Simulation summary

In-doped rocksalt AlN with 33.3% of the cation sites substituted, fully relaxed, single Al32In16N48 SQS
functional: DFT (LDA)
remark: the same calculation in HSE06 missed its lab check
calculated band gap (counting any defect levels): 2.5 eV

tetragonal HfO2 in P42/nmc with Sc at 6.25% of the cation sites, compensating O vacancies at 1.56% and non-compensating O vacancies at 3.12% of the O sites, fully relaxed, single Hf30Sc2O61 SQS
functional: r2SCAN+rVV10
remark: not checked against measurements; the tetragonal cell is distorted, and is tetragonal only on average
calculated band gap (counting any defect levels): 1.4 eV

Pca2₁ Hf0.5Zr0.5O2 with 3.12% Zn on cation sites, compensated by vacancies on 1.56% of O sites, (001) film, +2% epitaxial strain, one Zr16Hf15ZnO63 SQS supercell
functional: r2SCAN+rVV10
remark: not checked against measurements
calculated band gap (counting any defect levels): 3.9 eV

tetragonal (P42/nmc) HfO2 with Ca on 3.12% of the cation sites and compensating vacancies on 1.56% of the O sites, clamped to the polar phase's (111) plane at +3% biaxial strain, in its own lowest orientation, one quasi-random Hf31CaO63 cell
functional: HSE06 on r2SCAN+rVV10 geometries
remark: not checked against measurements; the tetragonal cell is distorted, and is tetragonal only on average
calculated band gap (counting any defect levels): 5.6 eV

zinc blende GaN with O on 12.5% of the anion sites and compensating vacancies on 4.17% of the cation sites, stress-free, Ga46N42O6 cell
functional: r2SCAN+rVV10
remark: the same calculation in HSE06 missed its lab check
calculated band gap (counting any defect levels): 1.6 eV

wurtzite AlN with 8.33% Zn and 8.33% Zr on the cation sublattice, (0001) film, -1% epitaxial strain, one Al40Zn4Zr4N48 SQS supercell
functional: r2SCAN+rVV10
remark: the same calculation in HSE06 missed its lab check
calculated band gap (counting any defect levels): 2.7 eV

antipolar orthorhombic (Pbca) ZrO2 with Sc on 6.25% of the cation sites and compensating vacancies on 1.56% of the O sites, clamped to the polar phase's (001) plane at -2% biaxial strain, in its own lowest orientation, one quasi-random Zr30Sc2O63 cell
functional: HSE06 on r2SCAN+rVV10 geometries
remark: not checked against measurements
calculated band gap (counting any defect levels): 5.0 eV

polar Pca2₁ phase of HfO2 with 12.5 cat.% Sn, fully relaxed, single Hf28Sn4O64 SQS
functional: DFT-HSE06
remark: not checked against measurements
calculated band gap (counting any defect levels): 5.6 eV

B3 (zinc blende) Al0.75Sc0.25N containing 18.8 at.% substitutional Ca (cation-site basis) and 6.25% compensating V_N (N-site basis), fully relaxed, single Al27Sc12Ca9N45 SQS
functional: HSE06 on r2SCAN+rVV10 geometries
remark: this method missed its lab check
calculated band gap (counting any defect levels): 2.0 eV

Ce-doped rutile TiO2 (3 Ce replacing Ti in 8 formula units), one special quasirandom structure, stress-free, space group C2
functional: DD-PBE0 on r2SCAN+rVV10 geometries
remark: not checked against measurements
calculated band gap: 3.2 eV

tetragonal (P42/nmc) Hf0.5Zr0.5O2 co-doped with Gd on 3.12% and Sc on 3.12% of the cation sites, with compensating vacancies on 1.56% of the O sites, fully relaxed, single Hf15Zr15GdScO63 SQS
functional: DFT (LDA)
remark: not checked against measurements; 4f levels left out
calculated band gap (counting any defect levels): 4.0 eV

Y,F-codoped polar orthorhombic ZrO2 (Pca2₁) with Y on 6.25% of cation sites and F on 3.12% of anion sites, stress-free, one SQS (Zr30Y2O62F2), homogeneous switching, polar layers become spacers and spacers become polar
functional: HSE06 on r2SCAN+rVV10 geometries
calculated band gap (at the transition state): 5.7 eV

wurtzite AlN alloyed with Sc at 25% of the cation sites, no applied stress, one quasirandom Al36Sc12N48 supercell, single-domain homogeneous reversal by way of the h-BN-type structure
functional: HSE06 on r2SCAN+rVV10 geometries
calculated band gap (at the transition state): 3.1 eV

P21/c Hf0.5Zr0.5O2 with 6.25% of the cations replaced by Y and 6.25% by Ta, polar-phase (001) in-plane lattice, ε∥ = +2%, this phase in its lowest-energy epitaxial orientation, single quasirandom Hf14Zr14Y2Ta2O64 supercell
functional: DFT-r2SCAN
remark: not checked against measurements
calculated band gap (counting any defect levels): 4.1 eV

polar orthorhombic (Pca21) Hf0.5Zr0.5O2 with Al on 18.8% of the cation sites and compensating vacancies on 4.69% of the O sites, stress-free, one quasi-random Hf13Zr13Al6O61 cell
functional: HSE06 on r2SCAN+rVV10 geometries
remark: not checked against measurements
calculated band gap (counting any defect levels): 5.5 eV

antipolar Pbca polymorph of Hf0.5Zr0.5O2 co-substituted with gadolinium (12.5% of metal sites) and titanium (6.25% of metal sites) and compensated by oxygen vacancies (3.12% of oxygen sites), fully relaxed, single Hf13Zr13Gd4Ti2O62 SQS
functional: DFT-PBEsol
remark: not checked against measurements; 4f levels left out
calculated band gap (counting any defect levels): 2.8 eV

wurtzite GaN alloyed with In at 8.33% of the cation sites, (0001) film, +3% epitaxial strain, one Ga44In4N48 SQS supercell
functional: HSE06 on r2SCAN+rVV10 geometries
remark: this method missed its lab check
calculated band gap (counting any defect levels): 2.6 eV

phosphorus-doped monoclinic HfO2, S.G. P21/c, cation-site fractions 12.5% P and 3.12% compensating vacancies, fully relaxed, single Hf27P4O64 SQS
functional: DFT (LDA)
remark: not checked against measurements
calculated band gap (counting any defect levels): 3.8 eV

polar orthorhombic (Pca21) Hf0.5Zr0.5O2 with Yb on 6.25% of the cation sites and compensating vacancies on 1.56% of the O sites, stress-free, one quasi-random Hf15Zr15Yb2O63 cell
functional: HSE06 on r2SCAN+rVV10 geometries
remark: not checked against measurements; 4f levels left out
calculated band gap (counting any defect levels): 4.9 eV

rutile TiO2 with 2 La for Ti and 1 O vacancy in 8 formula units, lowest arrangement found, (001) film at 0% biaxial strain, space group P1
functional: HSE06 on r2SCAN+rVV10 geometries
remark: not checked against measurements; the rutile cell is partly reconstructed
calculated band gap: 4.3 eV

perovskite SrTiO3 with 2 La for Sr and 2 Sc for Ti in 8 formula units, one quasi-random cell, stress-free, space group Cc
functional: HSE06 on r2SCAN+rVV10 geometries
remark: not checked against measurements
calculated band gap: 3.8 eV

tetragonal Hf0.5Zr0.5O2 in P42/nmc with Sc at 6.25% of the cation sites, compensating O vacancies at 1.56% and non-compensating O vacancies at 1.56% of the O sites, fully relaxed, single Hf15Zr15Sc2O62 SQS
functional: DFT-HSE06
remark: not checked against measurements; the tetragonal cell is distorted, and is tetragonal only on average
calculated band gap (counting any defect levels): 2.2 eV

polar orthorhombic (Pca21) Hf0.5Zr0.5O2 with Y on 6.25% of the cation sites and compensating vacancies on 1.56% of the O sites, (001) film at 0% biaxial strain, one quasi-random Hf15Zr15Y2O63 cell
functional: DFT-r2SCAN
remark: not checked against measurements
calculated band gap (counting any defect levels): 3.9 eV

wurtzite Al0.75Sc0.25N co-doped with Mg on 2.08% of cation sites and O on 2.08% of anion sites, fully relaxed, single Al35Sc12MgN47O SQS
functional: HSE06 on r2SCAN+rVV10 geometries
remark: this method missed its lab check
calculated band gap (counting any defect levels): 4.7 eV

rutile TiO2/ZrO2 (100) superlattice, 3 + 1 cation layers per period, relaxed at zero stress, P2
functional: HSE06 on r2SCAN+rVV10 geometries
remark: not checked against measurements
calculated band gap: 3.7 eV

R-type MoS2 homobilayer with AbA BcB stacking, -2% in-plane biaxial strain, sites labeled bottom to top, uppercase for anions and lowercase for cations
functional: rev-vdW-DF2 with spin-orbit coupling
remark: not checked against measurements
calculated band gap: 1.4 eV

P6_3mc GaN, (0001)-oriented film, -2% biaxial strain
functional: r2SCAN+rVV10
remark: the same calculation in HSE06 missed its lab check
calculated band gap: 2.4 eV

Si-doped, O-deficient polar orthorhombic Pca2_1 HfO2 with Si on 3.12% of cation sites and uncompensated vacancies on 1.56% of O sites, fully relaxed, single Hf31SiO63 SQS
functional: DFT-HSE06
remark: not checked against measurements
calculated band gap (counting any defect levels): 2.4 eV

wurtzite Al0.83Sc0.17N with Ga on 16.7% of the cation sites, stress-free, one quasi-random Al32Sc8Ga8N48 cell, lowest unconstrained path found for polarization reversal in 48 formula units
functional: HSE06 on r2SCAN+rVV10 geometries
calculated band gap (at the transition state): 4.3 eV

Er-doped rocksalt GaN with 50% of the cation sites substituted, fully relaxed, single Ga24Er24N48 SQS
functional: HSE06 on r2SCAN+rVV10 geometries
remark: this method missed its lab check; 4f levels left out
calculated band gap (counting any defect levels): 2.4 eV

wurtzite GaN alloyed with Gd at 41.7% of the cation sites, fully relaxed, single Ga28Gd20N48 SQS
functional: HSE06 on r2SCAN+rVV10 geometries
remark: this method missed its lab check; 4f levels left out
calculated band gap (counting any defect levels): 2.7 eV

perovskite (CaTiO3)_8 cell with Al occupying 1 and Ta occupying 1 of the Ti positions, most stable of the configurations tested, unstressed P-1 structure
functional: DD-PBE0 on r2SCAN+rVV10 geometries
remark: not checked against measurements
calculated band gap: 3.9 eV